Simulation summary

With DFT-PBEsol, we obtain for a slab cut parallel to the (110) plane of NiAg (thickness ~8 Å, Li replacing the outermost Ag atoms) a DOS within ~0.2 eV of E_F of 1.290 states/eV per atom, an electron spin polarization in an energy window around E_F of -67.62 % and a highest spin magnetic moment among all atomic sites of 0.381 μB.
With AM05, we obtain for the (001) face of FeB-type titanium monosilicide (space group Pnma) (d_slab = 7.5 Å) a DOS within ~0.2 eV of E_F of 1.053 states/eV per atom.
With WC, we obtain for the (11-20) surface of NiTeSe (space group P3m1) (5.6 Å film) a DOS within ~0.2 eV of E_F of 0.769 states/eV per atom.
Calculations on Ag2CuSn (space group Pmmn) with DFT-PBE yield a DOS within ~0.2 eV of E_F of 0.297 states/eV per atom.
Calculations on a slab cut parallel to the (100) plane of rhodium germanide (RhGe) (~9 Å thick) with DFT (LDA) yield a DOS within ~0.2 eV of E_F of 0.669 states/eV per atom.
Calculations on the (11-20) face of ordered WGe0.5Si0.5 (space group P-6m2) (d_slab = 9.4 Å) with DFT-PBE yield a DOS within ~0.2 eV of E_F of 0.547 states/eV per atom.
With DFT-PBE, we obtain for cobalt monoboride (CoB) (space group Pnma) (remark: doubtful) a DOS within ~0.2 eV of E_F of 0.174 states/eV per atom.
Calculations on a 2D form of 2H-tantalum disulfide (2 monolayers) with DFT (LDA) yield a DOS within ~0.2 eV of E_F of 0.754 states/eV per atom.
Calculations on ordered Hf0.5Ti0.5Si2 (space group F222) with PW91 yield a DOS within ~0.2 eV of E_F of 0.347 states/eV per atom.
With rev-vdW-DF2, we obtain for the (110) surface of rock-salt InP (space group Fm-3m) (9.8 Å film) a DOS within ~0.2 eV of E_F of 0.556 states/eV per atom.
With DFT (r2SCAN), we obtain for the (100) face of β-strontium disilicide (d_slab = 8.8 Å) (remark: doubtful) a DOS within ~0.2 eV of E_F of 0.393 states/eV per atom.
Calculations on the (010) face of Fe2CoNi (space group Cm) (d_slab = 5.0 Å) with DFT-PBE yield a DOS within ~0.2 eV of E_F of 1.101 states/eV per atom, an electron spin polarization in an energy window around E_F of -70.09 % and a highest spin magnetic moment among all atomic sites of 2.914 μB.
Calculations on the (001) face of Ta2TiC3 (space group Immm) (d_slab = 18.8 Å) with DFT-PBEsol yield a DOS within ~0.2 eV of E_F of 0.318 states/eV per atom.
With AM05, we obtain for Ni2Cu5 (space group C2/m) a DOS within ~0.2 eV of E_F of 0.604 states/eV per atom.
Calculations on Ge2SbAuTe5 (space group P3m1) with DFT (LDA) yield a DOS within ~0.2 eV of E_F of 0.543 states/eV per atom.
Calculations on a slab cut parallel to the (110) plane of nickel (Ni) (thickness ~7 Å, Fe replacing the outermost Ni atoms) with DFT-PBEsol yield a DOS within ~0.2 eV of E_F of 1.391 states/eV per atom, an electron spin polarization in an energy window around E_F of -73.30 % and a highest spin magnetic moment among all atomic sites of 2.868 μB.
With revPBE, we obtain for a slab cut parallel to the (100) plane of RuNi (≈8-Å-thick layer, film plane {111} in the underlying cubic frame, outermost Ni exchanged for Cu) a DOS within ~0.2 eV of E_F of 1.076 states/eV per atom.
With DFT-PBEsol, we obtain for the (001) face of MoPt2-type VPt2 (d_slab = 8.4 Å) a DOS within ~0.2 eV of E_F of 1.229 states/eV per atom.
Calculations on Zr3CN2 (space group Immm) with DFT-PBE yield a DOS within ~0.2 eV of E_F of 0.294 states/eV per atom.
With DFT (r2SCAN), we obtain for the (100) surface of Y2AlSi2 (space group Immm) (10.2 Å film) a DOS within ~0.2 eV of E_F of 0.595 states/eV per atom.
With DFT-PBEsol, we obtain for VGeSn (space group Fdd2) a DOS within ~0.2 eV of E_F of 0.677 states/eV per atom, an electron spin polarization in an energy window around E_F of 31.65 % and a highest spin magnetic moment among all atomic sites of 0.601 μB.
Calculations on the (0001) face of hexagonal Ti3Sn (d_slab = 7.0 Å) with DFT-PBEsol yield a DOS within ~0.2 eV of E_F of 1.997 states/eV per atom.
With DFT-PBE, we obtain for the (001) face of Ru3Rh (space group Cmcm) (d_slab = 8.6 Å) a DOS within ~0.2 eV of E_F of 1.208 states/eV per atom.
With DFT-PBE, we obtain for a slab cut parallel to the (111) plane of gold (Au) (~9 Å thick) (remark: doubtful) a DOS within ~0.2 eV of E_F of 0.396 states/eV per atom.